a free-standing (101) film of 8 cation layers cut from polar orthorhombic (Pca21) HfO2, polar axis c, 1×2 cell, with 1 × (F⁻ added on the positive face and O replaced by F on the negative face) per 73 Å² cell by r²SCAN+rVV10 (remark: not checked against measurements) => E(parent bulk) − E(monoclinic P21/c bulk) 44.8 meV per cation, ΔE_vac (P+ surface minus P− surface) -1.48 eV, ionisation energy change ΔIE from the bare film (bulk band-edge reference, two-face average) 0.39 eV
free-standing (100) slab of tetragonal (P42/nmc) ZrO2 with 3 cation layers, pristine surface, indexed using lattice parameters 3.6, 3.6 and 5.2 Å by one-shot HSE06 on r²SCAN+rVV10 orbitals and geometries (remark: not checked against measurements) => E(parent bulk) − E(monoclinic P21/c bulk) 96.6 meV per cation
freestanding (101)-oriented Hf0.5Zr0.5O2 thin film 8 cation layers thick, cut from the ferroelectric orthorhombic Pca2_1 phase, P ∥ c, alternating Hf/Zr planes, 1×2 cell, 3 adsorbed F⁻ (+ face) and 3 O → F (− face) per 74 Å² by r²SCAN+rVV10 (remark: not checked against measurements) => E(parent bulk) − E(monoclinic P21/c bulk) 38.7 meV per cation, ΔE_vac (P+ surface minus P− surface) 0.31 eV, ionisation energy change ΔIE from the bare film (bulk band-edge reference, two-face average) 0.78 eV